Computed values

Compound  Space group  System  Method  Remark  Result
Y₂Sc₅InN₈  R3m  neutral Sc vacancy (V_Sc) (site 2 of 5), 48-atom simulation cell, with respect to the elemental phases  HSE06  doubtful: it includes the strain energy of another functional's geometry  formation energy 11.19 eV
Ti₂RuZn  P4/mmm  -  WC  -  density of states within about 0.4 eV of the Fermi level 0.578 states/eV per atom
Cs₂AgAuCl₂Br₄  I4/mmm  -  PBEsol  -  hole mass (harmonic mean over directions) 0.257 m_e; shear modulus (Hill average) 6.96 GPa; Young's modulus (Hill average) 18.42 GPa; elastic constant C11 31.67 GPa; elastic constant C12 22.97 GPa
ScZr2N3  P-3m1  -  SevenNet-0 (machine-learned potential)  -  bulk modulus 246 GPa
C11b molybdenum digermanide  -  Ta dopant on a Ge site (Ta_Ge), 1/18 substitution  r2SCAN  -  lattice constant a 3.326 Å; lattice constant c 8.282 Å; mean distance from the doped site to its 10 nearest neighbours 2.747 Å; change in volume per atom 1.507 %
Ba₂GeAs₂  P2₁/c  -  DD-PBE0  -  computed widest gap near the Fermi level 0.897 eV; computed gap between filled and empty levels 0.897 eV
MgZn₂F₆  P3̄1m  -  SevenNet-0 (machine-learned potential)  -  formation energy -2.65 eV/atom
Li₂LaBiSe₄  P2/m  neutral La vacancy (V_La), 32-atom simulation cell, with respect to the elemental phases  r2SCAN  doubtful: it includes the strain energy of another functional's geometry  formation energy 8.48 eV
Mo₂Rh₂Pt₅  C2/m  (1 0 0) facet, 16.5 Å thin film  PBEsol  -  surface energy 2.51 J/m2
Hf₂Ir  I4/mmm  (0 0 1) facet, 10.4 Å thin film  PBEsol  -  surface energy 2.20 J/m2
TiNb₃  Fm3̄m  (1 1 0) facet, 18.4 Å thin film  rev-vdW-DF2  doubtful: it includes the strain energy of another functional's geometry  surface energy 2.21 J/m2
spinel MgV₂O₄  Fd3̄m  Ca dopant on a vanadium site (Ca_V), 25% Ca substitution  HSEsol  not the ground state  net spin moment of the cell 5 μB; largest spin moment on one atom 1.571 μB
zirconium ditelluride (ZrTe₂)  P6₃mc  -  HSE06+D3(BJ)  -  density of states within about 0.4 eV of the Fermi level 0.204 states/eV per atom
niobium oxide arsenate (NbAsO₅)  P4/n  (1 0 0) facet, 9.9 Å thin film  MS0  -  ionization potential 7.87 eV
nickel orthosilicate (Ni₂SiO₄)  Fd3̄m  Cl dopant on an O site (Cl_O), 1/16 substitution  HISS  doubtful: the run may have ended in a false, metastable or unconverged electronic or spin state  computed widest gap near the Fermi level 3.505 eV; computed gap between filled and empty levels 0.000 eV; largest spin moment on one atom 1.786 μB
MnNi5Zn6  Immm  (001) surface, 16.9 Å film  HISS  -  computed band gap 0.00 eV